DFT results

| Compound | Symmetry | Case | Functional | Lowest ω_opt(Γ) (< 0 if imaginary) [cm^-1] |
|---|---|---|---|---|
| ZnMoN2 | P6_3mc | under biaxial strain of +2% in the (10-10) plane | PBEsol | 62.17 |